DFT results

DFT-PBEsol predicts that the (110) surface plane of calcium hexaboride (CaB6) [#221] (8.8 Å slab) has a work function of 5.11 eV. As measured, CaB6 (Pm-3m) has a work function of 2.86 eV (thermionic emitter).
RPBE predicts that the (311) surface plane of face-centered cubic cobalt (13.8 Å slab) has a work function of 4.31 eV. Measurements on Co (fcc, Fm-3m) find a work function of 5 eV.
DFT (LDA) gives the (100) surface plane of ordered Zr0.5Ti0.5GeSi [#5] (6.6 Å slab) a work function of 4.35 eV.
r2SCAN+D3(BJ)-ATM predicts that the (11-20) surface of Ti2CN [R-3m] (7.5 Å film) has a work function of 3.57 eV.
DFT-r2SCAN gives a (100) film of WMoSi4 (about 9 Å thick ({110} on the underlying tetragonal axes), with Nb for the outermost Mo) a work function of 4.00 eV.
vdW-DF2 gives the (001) surface plane of B1 hafnium monocarbide (11.5 Å slab) a work function of 4.11 eV. In the lab, HfC (Fm-3m) shows a work function of 4 eV.
RPBE gives the (010) surface plane of Ta6CN5 [#38] (4.6 Å slab) a work function of 4.05 eV.
DFT-PBE gives the (0001) surface plane of hcp copper [#194] (4.1 Å slab) a work function of 4.73 eV. In the lab, Cu (fcc, Fm-3m) shows a work function of 4.6 eV.
DFT (LDA) gives the (111) surface plane of fcc elemental silver (7.2 Å slab) a work function of 4.98 eV. Measurements on it find a work function of 4.46 eV (single crystal, (111) face).
rev-vdW-DF2 predicts that a sheet of BSb [Fmm2] (2 layers) (remark: doubtful: the cell's symmetry or starting geometry may have kept it from a lower structure) has a work function of 4.47 eV.
DFT-PBEsol gives a nanosheet of vanadium diselenide (VSe2) a work function of 5.08 eV.
DFT-PBEsol gives the (001) surface plane of copper disulfide (CuS2) [#205] (5.7 Å slab) a work function of 5.32 eV.